According to HSE06-D3(BJ)//r2SCAN+rVV10, the reaction Si2H5* → SiH2* + SiH3* (decomposition of an adsorbed fragment; the group's SiH3 moves to a surface Si atom that is two bonds from its site, and its Si atom bonds to a surface Ge atom that is two bonds from its site) at the two atoms of one dimer (Si-Si2H5 and Si-H) on otherwise clean Si0.5Ge0.5(001)(2×1) of an unrelaxed epilayer lattice-locked to silicon, −2.0% biaxial strain (2.36 nm² slab cell) (remark: not checked against measurements; one random arrangement of the alloy; the reference surface isn't in its lowest form) has an energy of reaction to the product, lowest-energy site found of -0.80 eV. According to RPBE//rev-vdW-DF2, NiCl2 on Ni/Si-terminated NiSi(111) in the presence of preadsorbed N(CH3)2 (3.5 × 10¹⁴ cm⁻²) (simulation cell of 1.16 nm² in the surface plane) (remark: the same calculation in rev-vdW-DF2 missed its lab check on clean surfaces; the layer rearranges into a higher form than its reference, and a lower one may exist; it may split as it lands) has a ΔE_ads (negative for stable adsorption) of -1.44 eV and a change in adsorption energy relative to the clean surface (positive = weaker binding) of 1.50 eV.